Simulation summary

* Rb + Hg system (two neutral atoms in free space), pair potential normalized to the Coulomb repulsion of the bare nuclei, lowest electronic state obtained: scalar-relativistic r2SCAN (remark: not checked against measurements) interatomic screening function at 1.4 Å separation 0.00167, interatomic screening function at 1.5 Å separation 0.00124, interatomic screening function at 1.6 Å separation 0.000928, interatomic screening function at 1.8 Å separation 0.000537, interatomic screening function at 2 Å separation 0.000322, interatomic screening function at 2.2 Å separation 0.000198